DFT results

HSE06 run on Ca4AsP2 (space group I-42d) finished: calculated band gap = 0.00 eV
r²SCAN run on ZrFeSi (space group P4/nmm) finished: colour CIELAB (L*) = 76, colour CIELAB (a*) = 2, colour CIELAB (b*) = 9, colour CIELAB (C*) = 9